DFT results

a lone Cr atom on free-standing graphene with a single C vacancy, strained by +2% biaxially was studied in r2SCAN+rVV10 (remark: not checked against measurements), where its cross-layer diffusion barrier starting at the landing site equals 2.63 eV.
Within HSE06, H interstitial near the Si(001) interface with Si<sub>3</sub>N<sub>4</sub> (0.5 Å deep in the Si from interface 1, bonds to 1 N at charge +1 vs. 2 Si at charge -1) (remark: one site in one model; one charge is only metastable; the H stays a proton, with its electrons on the stack's own atoms; this method missed its lab check) is found to have an energy of the +1/0 charge transition level above the valence-band maximum of silicon of 1.67 eV, a trap depth below the Si conduction band, +1/0 transition of -0.54 eV, a thermodynamic charge-state transition energy (+1/0) measured from the valence band top of amorphous Si<sub>3</sub>N<sub>4</sub> of 3.18 eV and an energy from the +1/0 transition level up to the amorphous Si<sub>3</sub>N<sub>4</sub> CBM of 1.26 eV.
An O atom (neighbours Zn at 2.02 Å (which has 4 O), In at 2.06 Å (4 O), In at 2.22 Å (6 O), Zn at 2.22 Å (5 O); 2.63 Å from the defect) at an O vacancy holding two H (charge 0; as two H on metals; the missing O was bonded to 1 In and 3 Zn; nearest metals Zn at 1.9 Å, Zn at 2.1 Å, In at 2.1 Å, Zn at 2.8 Å and Zn at 3.3 Å) in amorphous In-Ga-Zn-O (In:Ga:Zn = 3:1:1) was studied in r2SCAN (remark: not checked against measurements; a learned potential made the glass; with the core hole its sign may differ), where its initial-state O 1s core-level binding energy shift relative to the O average in the defect-free film equals 0.21 eV and its O 1s BE shift (initial state only, same atom, defective minus pristine) equals 0.41 eV.
Within r2SCAN+rVV10, Y_Hf at the head-to-tail 90° (011) DW in o-HfO<sub>2</sub> (Pca21) (twin law (a,c,b) exchanging the b and c axes, defect in the -1 charge state at (0.5, 0.5, 0) of the nonpolar parent structure, one every 74 Å² of wall, wall migration path keeping each O in its own cation tetrahedron) (remark: not checked against measurements; the periodic cell distorts the wall's potential step; the wall slides freely from some places; uncorrected for its images' field, which can attract the wall) is found to have an overall activation energy for the domain wall to cross the defect, easier direction of 0.175 eV and a ΔE<sub>barrier</sub> for the DW to pass the defect, overall, harder direction of 0.197 eV.
Ru(10-11) with adsorbed HCO was studied in RPBE//rev-vdW-DF2 (remark: the same calculation in rev-vdW-DF2 missed its lab check), where its formation energy (gas-phase references: CH<sub>4</sub>, H<sub>2</sub>O, H<sub>2</sub>) equals 1.37 eV.
An O atom (bonded to 3 Ga; 2.84 Å from the defect) at an O vacancy holding two H (charge 0; as two H on metals; the missing O was bonded to 2 Ga and 1 Zn; nearest metals Ga at 1.9 Å, Ga at 2.0 Å, Zn at 2.2 Å, Ga at 3.1 Å and Ga at 3.2 Å) in amorphous In-Ga-Zn-O (In:Ga:Zn = 1:3:2) was studied in r2SCAN (remark: such values missed their lab check; a learned potential made the glass), where its oxygen-17 quadrupolar coupling C_Q equals 6.22 MHz and its electric field gradient asymmetry parameter equals 0.18.
ZrBr (space group R-3m) (r2SCAN structure) was studied in HSE06 + Boltzmann transport with a constant relaxation time (remark: the same calculation in r2SCAN missed its lab check on Hall coefficients for a constant mean free path; without dispersion, so weakly bound layers or chains may lie too far apart; its Fermi surface is small, so slight doping could change this greatly; it has a gap, or nearly one, in some functional, so may be no metal; the mean Hall coefficient's sign depends on the scattering that is assumed; so anisotropic that a polycrystal's value can lie far from the mean; numerically unsure, as it hardly conducts in one direction), where its ordinary Hall effect (OHE) coefficient in a weak a-axis magnetic field at 295 K (negative for electrons) equals 67.5 ×10⁻¹⁰ m³/C, its low-field ordinary Hall coefficient R<sub>H</sub> at 295 K for B ∥ c equals 621 ×10⁻¹⁰ m³/C and its ordinary R<sub>H</sub> at 295 K (low-field limit, directional average, negative if electron-like) equals 252 ×10⁻¹⁰ m³/C.
one H2 molecule on free-standing graphene with a single C vacancy (dissociated and chemisorbed) was studied in HSE06-D3(BJ) on r2SCAN+rVV10 geometries (remark: one such state, which may not be the lowest), where its total magnetic moment equals 2 Bohr magnetons.
Within RPBE//rev-vdW-DF2, the reaction SiF* + H* → HF* + Si* on Rh(211) (remark: not checked against measurements) is found to have a ΔE of reaction with adsorbates at infinite separation of 1.56 eV.
Within ωB97M-V//ωB97X-D3(BJ), the gas-phase dissociation SiHMeCl2⁺ → SiHCl2⁺ + CH3 (remark: not checked against measurements) is found to have a dissociation energy (T = 0 K) of 1.14 eV.
Within RPBE on r2SCAN geometries, Co diffusing by the vacancy mechanism in CNTi<sub>2</sub> (space group I4<sub>1</sub>/amd) (alloy with ordered site occupancy, diffusing atom at a Ti lattice site, forming a pair with a missing Ti atom) (remark: the same calculation in r2SCAN missed its lab check) is found to have an activation energy of diffusion at a fixed vacancy concentration of 3.20 eV.
N on O's site in amorphous In-Ga-Zn oxide (In:Ga:Zn = 4:2:3) (at an O site originally bonded to Ga at 1.89 Å, Ga at 1.92 Å, In at 2.29 Å, In at 2.30 Å) was studied in HISS (remark: a learned potential made the glass; not checked against measurements, and a related check on crystals missed; a single hole may be bound too weakly; one site in one model), where its transition level ε(+/0) measured down from the CBM equals 1.09 eV, its transition level ε(0/-) measured down from the CBM equals 1.30 eV, its transition level ε(+/0) measured from the VBM equals 2.10 eV and its transition level ε(0/-) measured from the VBM equals 1.89 eV.
The reaction Ru(tmm)(CO)3 → Ru(tmm)(CO)2* + CO (Ru(tmm)(CO)3 = tricarbonyl(trimethylenemethane)ruthenium) on silicon (100) surface, 2×1 dimer reconstruction, with one hydrogen atom on each dimer atom (1.18 nm² periodic slab model) was studied in rev-vdW-DF2//r2SCAN+rVV10 (remark: r2SCAN+rVV10 missed its lab check on barriers), where its transition-state energy relative to the adsorbed state equals 1.65 eV and its E<sub>TS</sub> − E(separated reactants) equals 1.30 eV.
the sublimation Al2(C7H10NO)2(Me)4(s) → Al2(C7H10NO)2(Me)4(g) (C7H10NO has SMILES [O-]N=C1CC2CCC1C2) (molecular crystal in the C2/c structure, primitive cell of 2 formula units) was studied in rev-vdW-DF2 (remark: this method missed its lab check on differences between like compounds; this functional's sublimation energies depend on the pseudopotentials), where its energy of sublimation in the static-lattice approximation equals 153.7 kJ mol⁻¹, its heat of sublimation at 298 K (approximated as static energy − 2RT) equals 148.8 kJ mol⁻¹, its negative of the intermolecular contribution to the lattice energy (−U<sub>inter</sub>) equals 160.8 kJ mol⁻¹ and its monomer relaxation energy E(optimized) − E(crystal geometry) equals -7.1 kJ mol⁻¹.
a pair of neutral O and V atoms in vacuum (lowest state found, E(AB) − E(A) − E(B)) was studied in scalar-relativistic Hartree-Fock (remark: not checked against measurements), where its potential energy of interaction with the atoms 0.9 Å apart equals 37.74 eV, its potential energy of interaction with the atoms 1 Å apart equals 21.25 eV, its potential energy of interaction with the atoms 1.1 Å apart equals 11.33 eV, its potential energy of interaction with the atoms 1.2 Å apart equals 5.177 eV, its potential energy of interaction with the atoms 1.3 Å apart equals 1.442 eV and its potential energy of interaction with the atoms 1.4 Å apart equals -0.614 eV.
Within LDA, polar orthorhombic (Pca21) ZrO2 with Ba on 3.12% of the cation sites and compensating vacancies on 1.56% of the O sites (stress-free, one quasi-random Zr31BaO63 cell) is found to have an average low-frequency dielectric constant at constant strain of 24.9, a static dielectric constant for E ∥ a (long axis), clamped cell of 21.7, an ε<sub>b</sub> at fixed strain (static) of 26.2 and a static dielectric constant parallel to the polarization axis c at constant strain of 26.8.